First-principles data

DFT-PBE predicts that ScGa2Al2N5 [#160] has an electron band mass of 0.24 m_e.